Simulation summary

formula & symmetry & system & method & remark & result \\
\hline
RP Ca₂TiO₄ & - & (001) film at +2% biaxial strain, space group P42/ncm & DFT (LDA) & not checked against measurements & strain energy relative to the stress-free cell 26.8 meV per formula unit; mean in-plane stress (positive if tensile) 2.4 GPa \\
hydrogen interstitial near the heterointerface of an amorphous HfO₂ film on amorphous SiO₂ & - & 0.7 Å into the amorphous SiO2 from interface 2, bonded to 1 O at charge +1, bonded to 1 Hf at charge -1 & TASK & one site in one model; a metastable level in HSE06; the H stays a proton, with its electrons on the stack's own atoms; its depth differs with its charge; the same calculation in HSE06 missed its lab check & transition level above valence band of amorphous HfO2 (+1/0) 4.80 eV; transition level above valence band of amorphous HfO2 (0/-1) 1.39 eV \\
HfZrO₄ & No. 7 & diffusion of interstitial nitrogen, an ordered alloy, path: the lowest for long-range travel along one line, charge -3 & DFT (PBEsol) & a rival form or path lies close; not checked against measurements & migration volume (positive if pressure raises the barrier) -2.3 Å³; slope of the migration barrier with tensile biaxial strain in the (001) plane 121 meV/%; slope of the migration barrier with tensile strain under uniaxial stress along [100] 60 meV/% \\
anatase TiO₂ & No. 141 & titanium monovacancy, charge 0, spin 1, about C1 symmetry, nucleus: O with 1 O at 1.21 Å and 2 Ti at 2.47 to 2.69 Å, 1.21 Å from the atom with the most spin & DD-PBE0 on HSE06 geometries & the state is in doubt & isotropic ¹⁷O hyperfine coupling a -30.0 MHz; axial ¹⁷O hyperfine coupling b (A∥ = a + 2b) 41.4 MHz; quadrupole coupling eQVzz/h of ¹⁷O -9.09 MHz; net spin on the atom (in its Voronoi cell) 0.889 electrons \\
amorphous InGaZnO4 of low density (5.53 g/cm³) & - & Ga atom (bonded to 5 O; 3.92 Å from the defect) at an O vacancy holding one H (charge +1; as H on metal; the missing O was bonded to 3 In and 1 Ga; nearest metals Ga at 1.9 Å, In at 2.2 Å, In at 2.4 Å, In at 2.6 Å and Zn at 3.3 Å) & DFT (r2SCAN) & not checked against measurements; a learned potential made the glass; includes a lasting rearrangement of the glass; without the cell's charged background, about 0.2 eV higher per unit of positive charge; with the core hole its sign may differ & initial-state Ga 1s binding-energy shift (relative to its element's mean in the defect-free film) 0.05 eV; initial-state Ga 1s binding-energy shift (relative to the same atom without the defect) -0.02 eV \\
clean TiN(100) & - & N atom (bonded to 2 H and C, and to Ti of the surface) of intact adsorbed aniline, coverage 0.86 per nm² & r2SCAN ΔSCF on r2SCAN+rVV10 geometries & its lab check passed, but had no case like this & core-level N 1s binding energy (from the Fermi level, calibrated to one measured line) 401.25 eV; core-level N 1s binding-energy shift (relative to the substrate's own line) 4.03 eV; initial-state part of the N 1s shift (relative to the substrate's own line) 2.37 eV; final-state (screening) part of the N 1s shift (relative to the substrate's own line) 1.66 eV \\
amorphous-phase Ga₂O₃ & - & O atom (bonded to 3 Ga at 1.83 to 1.92 Å), defect-free, quenched sample 1 & HSE06 on r2SCAN geometries & such values missed their lab check; a learned potential made the glass & quadrupole coupling C_Q of ¹⁷O 5.63 MHz \\
gaseous IrCp(C2H4)(CO) & - & name: carbonyl(cyclopentadienyl)(ethylene)iridium & ωB97M-V//ωB97X-D3(BJ) & the ion is at best metastable & C 2p share of the extra electron's orbital in the relaxed anion 44 %; Ir 5d share of the extra electron's orbital in the relaxed anion 23 %; O 2p share of the extra electron's orbital in the relaxed anion 16 %; C 2s share of the extra electron's orbital in the relaxed anion 9 %; share of the extra electron's orbital in the relaxed anion that lies outside the free atoms' occupied shells 8 %; root-mean-square radius of the extra electron's orbital in the relaxed anion 2.2 Å \\
beta-Si₃N₄ & No. 176 & substitutional arsenic on the nitrogen site, charge -1, spin 1/2, on the N site with 3 Si at a mean 1.74 Å, about C1 symmetry, nucleus: Si with 4 N at 1.72 to 1.80 Å and 1 Si at 2.44 Å, 2.44 Å from the atom with the most spin & DD-PBE0 on HSE06 geometries & this charge is never the stable one; the isotropic part lacks core polarization & isotropic ²⁹Si hyperfine coupling a -33.7 MHz; axial ²⁹Si hyperfine coupling b (A∥ = a + 2b) -17.0 MHz \\
fluorinated α-Al₂O₃ (0001) surface, bridging F density 15.3 nm⁻², following replacement of 2.9 O nm⁻² at 2 F per O & - & reaction O(surface) + 2 HF(g) → 2 F(surface) + H2O(g), 1.37 nm² cell & rev-vdW-DF2//r2SCAN+rVV10 & not checked against measurements; a rebuilt layer, which a real surface needn't reach & mean reaction energy (from zero up to this coverage) -0.49 eV; mean reaction energy (from 2.2 per nm² up to this coverage) -0.30 eV \\
gaseous TaI3 & - & 10 Pa in 100 Pa of N2 & unimolecular rate theory on ωB97M-V//PBE0-D3(BJ) & this method missed its lab check on main-group rates; a ground state's spin is unsure & log10 of an upper bound on the total one-step unimolecular decomposition rate in s⁻¹ (100 °C) -28.7; log10 of an upper bound on the total one-step unimolecular decomposition rate in s⁻¹ (200 °C) -20.0; log10 of an upper bound on the total one-step unimolecular decomposition rate in s⁻¹ (300 °C) -14.5; log10 of an upper bound on the total one-step unimolecular decomposition rate in s⁻¹ (400 °C) -10.7 \\
amorphous SiO2 with 4.1 OH per nm² & - & MoCl5 adsorbed on a full inhibitor layer of dichlorodimethylsilane (bound by SiMe2Cl2 + H* → SiC2H6Cl* + HCl; 2.8 per nm²), 1.45 nm² cell, gas at 10 Pa & transition-state theory on r2SCAN+rVV10 & not checked against measurements; one patch of a glass that a learned potential made; the slab has a lower form; with estimated vibrations & log10 of the equilibrium fractional coverage by the intact molecule, ignoring reactions (400 °C) -9.7 \\
second transition state in the aqueous oxidation of the Si-Si bond of Si(AsH2)(SiH3)(OH)-SiH3 (a cluster model of silicon with arsenic) by H2O2 & - & 3 further explicit waters, etchant at 1 mol/L, multistep oxidation; at this point: Si-O forms, Si-Si breaks, O-O breaks and H transfer & ωB97M-V/SMD//B3LYP-D4 & - & Si-Si Wiberg bond order (bond to the leaving group) 0.70; intrinsic atomic orbital charge on the central Si 0.84 e; intrinsic atomic orbital charge on the leaving Si 0.29 e \\
B-doped layered hexagonal AlN (2.08% of cation sites, layers held flat) & - & stress-free, one quasi-random Al47BN48 cell & DFT (LDA) & not checked against measurements & lattice constant a 3.257 Å; lattice constant c 4.126 Å \\
TiAl & No. 123 & diffusion of interstitial carbon & RPBE on rescaled r2SCAN geometries & not checked against measurements; run without spin, though r2SCAN would give the crystal moments; reaching this path from the most stable site may cost more & migration barrier for diffusion in three dimensions (without zero-point energy) 2.46 eV; migration barrier for diffusion in three dimensions (with zero-point energy from r2SCAN) 2.42 eV \\
fourth transition state in the aqueous cleavage of the Ge-O bond of Ge(OH)2F-OGe(OH)3 (a cluster model of GeO2) by water & - & 3 further explicit waters, in pure water, associative path; at this point: Ge-O breaks & ωB97M-V/SMD//B3LYP-D4 & - & Ge-O Wiberg bond order (bond to the leaving group) 0.09; intrinsic atomic orbital charge on the central Ge 1.83 e; intrinsic atomic orbital charge on the leaving O -0.85 e \\